| Compound | Symmetry | Case | Theory | Remark | Result |
|---|---|---|---|---|---|
| an extra Zn atom in borosilicate glass with four B to 15 Si | - | charge +2, Fermi level at mid-gap, mean over cells' lowest sites | r²SCAN+rVV10 on r²SCAN geometries | not checked against measurements; the glass is a bond-switching model | formation energy with μ_Zn = E(bulk Zn) 3.03 eV; formation energy with μ_Zn set to the energy of an isolated Zn atom 1.34 eV |
| pristine TiN(100) | - | reaction Mo(NtBu)2(NMe2)2 → Mo(NtBu)2(NMe2)* + NMe2* (Mo(NtBu)2(NMe2)2 = bis(tert-butylimido)bis(dimethylamido)molybdenum) at a full inhibitor layer of ethanol (bound by EtOH → C2H5O* + ½ H2; 6.7 per nm²), less one molecule per cell,, lateral cell area 1.78 nm², under 10 Pa of gas | transition-state theory on optB88-vdW//r²SCAN+rVV10 | not checked against measurements; with estimated vibrations | Arrhenius parameter E_a for the rate constant from the adsorbed state at 250 °C 1.91 eV; log10 k_fwd (k_fwd in s⁻¹, adsorbed reactant) at 250 °C -9.8; lg(r_f / s⁻¹) per site, reverse reaction excluded, T = 250 °C -17.7 |
| the aqueous conversion of [Ge(C3H2O4)(OH)3(H2O)]⁻ (distorted octahedral, singlet, ligand bound by 2 carboxyl O) to [Ge(C3H2O4)(OH)3]⁻ (trigonal bipyramidal, singlet, ligand bound by 2 carboxyl O) | - | balanced by liquid water; ligand, in any protonation state: malonate | LC-ωPBE-D3(BJ)/SMD//B3LYP-D4 with no outer waters | not checked against measurements | ΔG° at 25 °C -20.4 kJ/mol |
| alpha-quartz silica | P3₂21 | palladium-for-silicon substitution, spin-polarized, total moment 0 μB at charge state -2 and 1 μB at charge state -3 | r²SCAN | an unsure charge correction; one charge would lose its carrier to a band; a lower state was found; this method missed its lab check | (3-/2-) CTL above the VBM 6.75 eV; (3-/2-) CTL below the CBM -0.14 eV |
| amorphous In-Ga-Zn-O (In:Ga:Zn = 2:3:1) | - | Ga atom (bonded to 5 O; 2.82 Å from the defect) at interstitial H (charge -1; as H on metal; nearest metals Zn at 1.6 Å, Ga at 1.9 Å, Zn at 2.3 Å, Ga at 2.8 Å and Ga at 3.0 Å) | r²SCAN | such values missed their lab check; a learned potential made the glass; usually not the lowest form at this charge | C_Q (e²qQ/h) of ⁷¹Ga 10.8 MHz; η (EFG) 0.42 |
| N on O's site in amorphous In-Ga-Zn oxide (In:Ga:Zn = 4:2:3) | - | at an O site originally bonded to Ga at 1.80 Å, Zn at 1.89 Å, In at 2.14 Å | HSE | a learned potential made the glass; not checked against measurements, and a related check on crystals missed; the RPA puts such levels lower in energy; one site in one model | (-/+) CTL below the CBM 0.90 eV |
| CH3NC adsorbed on Al/Rh-terminated RhAl(110) | - | - | rev-vdW-DF2 | - | net adsorbate charge (Bader partitioning of the electron density) -0.03 e; change in work function due to adsorption of one adsorbate per 1.01 nm² -1.28 eV; highest unscaled harmonic adsorbate frequency ω_max 3011 1/cm |
| monoclinic HfO2 | P21/c | F on O's site next to Si on Hf's site, in its lowest form at each charge | r²SCAN | not checked against measurements | (0/+) CTL above the VBM 3.89 eV; d(E_T − E_V)/dp, +1/0 level 29 meV/GPa; pressure dependence of the (+1/0) level depth below E_C, d(E_C − E_T)/dP -23 meV/GPa |